{"formula": "HfIr2In(1 0 0)", "sg": "I4/mmm", "case": "slab thickness = 6.4 Å", "xc": "MS-PBEl", "density of states within about 0.2 eV of the Fermi energy [states/eV per atom]": 0.751}
{"formula": "BaCaZn", "case": "(110)-oriented slab, thickness: approx. 11 Å", "xc": "HISS", "density of states within about 0.2 eV of the Fermi energy [states/eV per atom]": 0.809}